Calculated properties

With rev-vdW-DF2, we obtain for adsorbed H atom on IrSi(011) (setting b < a < c) with Si termination and a precoverage of 2.5 CH2CHCH2 per nm² (1.57 nm² cell) a nearest-neighbour H_ads–Ir_surf distance of 1.60 Å.
With rev-vdW-DF2, we obtain for H* on Cl-precovered, Al/Ir-terminated IrAl(110) (7.8 Cl/nm²) (1.02 nm² cell) a nearest-neighbour H_ads–Ir_surf distance of 1.63 Å.